Computed values

When tetragonal Sr₁₆IrV₇O₃₂ in P4/mmm, No. 123 is calculated with r²SCAN+U, the atomic volume is 13.2 Å³ per atom.
When a (010)-oriented surface of orthorhombic ThCo in Cmcm, No. 63 is calculated with RPBE, the ΔE_O (RPBE) is -1.86 eV, the ΔE_C (RPBE) is 2.41 eV and the carbon adsorption energy minus oxygen adsorption energy calculated with the RPBE functional is 4.274 eV.